Formula, Space group, Case, Functional, Result
monoclinic Y3Sc2In3N8 (yttrium scandium indium nitride), "Pm, monoclinic", under uniaxial strain of -1.5% in the [010] direction, DFT (PBE), longest distance from Sc to its first shell of neighbours 2.199 Å; mean transverse strain 0.647 %
monoclinic ScInN2 (scandium indium nitride), "C2/m, monoclinic", (001) plane strained biaxially by -1%, DFT (PBEsol), longest distance from Sc to its first shell of neighbours 2.295 Å; strain normal to the (001) plane 0.808 %
orthorhombic ScTaGe4 (scandium tantalum germanide), "F222, orthorhombic", under uniaxial strain of -0.8% in the [100] direction, DFT (PBE), longest distance from Sc to its first shell of neighbours 3.000 Å; mean transverse strain 0.142 %
orthorhombic Sc2InAlN4 (scandium indium aluminum nitride), "Pmmm, orthorhombic", 5 GPa, DFT (PBEsol), longest distance from Sc to its first shell of neighbours 2.222 Å; change in volume -2.258 %